Ga-Zn-O in the amorphous phase (Ga:Zn at. ratio 5:1), Ga atom (bonded to 5 O; to 4 O without the defect; 2.91 Å from the defect) at interstitial H (charge +1; as a hydroxyl; nearest metals Ga at 2.3 Å, Ga at 2.8 Å, Ga at 2.9 Å, Zn at 2.9 Å and Ga at 3.1 Å)
functional: r²SCAN
remark: such values missed their lab check; a learned potential made the glass
NQCC C_Q for Ga-71: 20.8 MHz
ηQ: 0.47

amorphous In-Ga oxide (In:Ga = 1:5), Ga atom (bonded to 5 O; to 4 O without the defect; 2.76 Å from the defect) at an O vacancy (charge +2; the missing O was bonded to 3 Ga; nearest metals Ga at 1.9 Å, Ga at 2.2 Å, Ga at 2.8 Å, Ga at 3.0 Å and Ga at 3.3 Å)
functional: r²SCAN
remark: such values missed their lab check; a learned potential made the glass; includes a lasting rearrangement of the glass
NQCC C_Q for Ga-71: 27.5 MHz
ηQ: 0.62